Computed values

Q: What does rev-vdW-DF2 give for an ordered monolayer of the phosphonic acid C6H6F9O3P (R-PO(OH)2 → RPO3H* + H*, R = 1H,1H,2H,2H-perfluorohexyl, H* on a surface anion) on bare GaN(10-10) (3.04 molecules per nm², 1 per cell) (remark: this kind of calculation missed its lab check; protons moved, so the layer isn't quite the equation's product)?
A: The monolayer thickness (from the uncoated surface's top atom to the molecules', not counting H) is 10.2 Å.

Q: What does rev-vdW-DF2 give for an ordered monolayer of the phosphonic acid C12H27O3P (R-PO(OH)2 → RPO3H* + H*, R = dodecyl, H* on a surface anion) on unfunctionalized RuO<sub>2</sub>(110) (molecular coverage 3.4 nm⁻², 2 per periodic cell) (remark: this kind of calculation missed its lab check; r2SCAN+rVV10's magnetism here may be an artefact; a proton has passed between the heads, so the equation gives their average form; without spin, though the layer may be magnetic)?
A: The monolayer thickness (from the uncoated surface's top atom to the molecules', not counting H) is 11.4 Å.

Task: estimate the rev-vdW-DF2 result for an ordered monolayer of the thiol C11H24OS (R-SH → RS* + H*, R = 11-hydroxyundecyl, H* on a surface anion) on clean rutile SnO<sub>2</sub>(110) (molecular coverage 4.66 nm⁻², 2 per periodic cell) (remark: this kind of calculation missed its lab check; sensitive to the slab's thickness).
Answer: monolayer thickness (from the uncoated surface's top atom to the molecules', not counting H) 14.1 Å

Q: What does rev-vdW-DF2 give for an ordered monolayer of the phosphonic acid C11H25O3P (R-PO(OH)2 → RPO3H* + ½ H2, R = undecyl) on bare Pt(111) (3.75 molecules per nm², 1 per cell) (remark: this kind of calculation missed its lab check)?
A: The monolayer thickness (from the uncoated surface's top atom to the molecules', not counting H) is 12.6 Å.